Calculated properties

Within r2SCAN, BeS (space group P63mc) is found to have an electron density of states mass of 1.1 m_e, an effective density of conduction states at 300 K of 3e+19 per cm³, a distance to the next conduction band of 0.00 eV, a hole mass of 1.1 m_e, a hole density of states mass of 1.9 m_e and an effective density of valence states at 300 K of 6.5e+19 per cm³.

Within r2SCAN+rVV10, Cs$_2$RbInO$_3$ (space group C2/m) is found to have an electron density of states mass of 0.43 m_e, an effective density of conduction states at 300 K of 7e+18 per cm³, a distance to the next conduction band of 1.97 eV, a hole mass of 5.6 m_e, a hole density of states mass of 4.7 m_e and an effective density of valence states at 300 K of 2.6e+20 per cm³.

Within r2SCAN+U+rVV10, RbTlMnCl$_4$ (space group P2$_1$/m) is found to have an electron density of states mass of 1.1 m_e, an effective density of conduction states at 300 K of 2.8e+19 per cm³, a distance to the next conduction band of its spin of 0.16 eV, a hole mass of 14 m_e, a hole density of states mass of 13 m_e and an effective density of valence states at 300 K of 1.1e+21 per cm³.

Within r2SCAN+rVV10, MgMn$_3$Se$_4$ (space group Pmn2$_1$) is found to have an electron density of states mass of 8.3 m_e, an effective density of conduction states at 300 K of 6e+20 per cm³, a distance to the next conduction band of its spin of 0.00 eV, a hole mass of 0.95 m_e, a hole density of states mass of 1.6 m_e and an effective density of valence states at 300 K of 5.1e+19 per cm³.

K$_3$CeNp$_2$Te$_6$ (space group C2/m) was studied in r2SCAN+rVV10, where its electron density of states mass equals 16 m_e, its effective density of conduction states at 300 K equals 1.6e+21 per cm³, its distance to the next conduction band of its spin equals 0.00 eV, its distance to the conduction bottom of the other spin equals 0.33 eV, its hole mass equals 9.1 m_e and its hole density of states mass equals 4.4 m_e.

SrFePtO$_6$ (space group P312) was studied in r2SCAN, where its electron density of states mass equals 8.7 m_e, its effective density of conduction states at 300 K equals 6.4e+20 per cm³, its distance to the next conduction band of its spin equals 0.84 eV, its hole mass equals 5.7 m_e, its hole density of states mass equals 10 m_e and its effective density of valence states at 300 K equals 8.3e+20 per cm³.

Na$_3$Rh$_3$SnO$_8$ (space group R$\bar{3}$m) was studied in r2SCAN, where its electron density of states mass equals 2.0 m_e, its effective density of conduction states at 300 K equals 6.9e+19 per cm³, its distance to the next conduction band equals 0.30 eV, its hole mass equals 3.1 m_e, its hole density of states mass equals 6.4 m_e and its effective density of valence states at 300 K equals 4.1e+20 per cm³.

Li8TcO6 (space group R-3) was studied in r2SCAN, where its electron density of states mass equals 9.8 m_e, its effective density of conduction states at 300 K equals 7.7e+20 per cm³, its distance to the next conduction band of its spin equals 0.02 eV, its hole mass equals 5.7 m_e, its hole density of states mass equals 6.4 m_e and its effective density of valence states at 300 K equals 4.1e+20 per cm³.